Calculated properties

In experiments on Nb2O5 (amorphous) at ambient pressure, the band gap is 3.4 eV. When niobium pentoxide (P-1, no. 2) (P = 8 GPa) is calculated with LDA, the calculated energy gap is 2.22 eV. We ran GGA-PBEsol on Ba1 Ge1 O8 S2 (R-3m, no. 166) and found that its calculated energy gap is 3.84 eV. In experiments on unstrained SrTiO3 (Pm-3m), the band gap is 3.2 eV (bulk). We ran evGW@r2SCAN on cubic strontium titanate (Pm-3m, no. 221) (+1.2% (111) biaxial strain) and found that its calculated energy gap is 4.17 eV. When the ruthenium gold fluoride RuAuF6 (R-3, no. 148) is calculated with LDA (remark: doubtful: the gap is so narrow that the bands may be crossed or inverted), the calculated energy gap is 0.08 eV.